DFT results

- SiO2 in the amorphous state, reaction Si-O + CH3OH → Si-OCH3 + H-O of one molecule with one Si-O bond, at the bond giving the lowest saddle point located: r2SCAN+rVV10 (remark: barely checked against measurements; a learned potential made the glass; probably about 0.2 eV too low, to judge by coupled cluster on molecules) activation barrier (from the molecule's lowest state beside the bond) 0.51 eV
- (2×1)-reconstructed Si(100) surface with each dimer atom capped by a single H, etch step (*Si)2(*SiH)SiH + HCl(g) → (*Si)2SiHCl + *SiH2 (HCl breaking the Si-Si dimer bond; biaxially strained by -2%), in-plane cell area of 1.14 nm²: HSE06-D3(BJ)//r2SCAN+rVV10 with a ωB97M-V cluster correction (remark: r2SCAN+rVV10 missed its lab check on barriers) activation barrier (from the adsorbed state) 1.54 eV, transition-state energy (relative to the separated reactants) 1.40 eV, reverse barrier 2.37 eV, overall barrier (largest rise from any state to a later one) 1.54 eV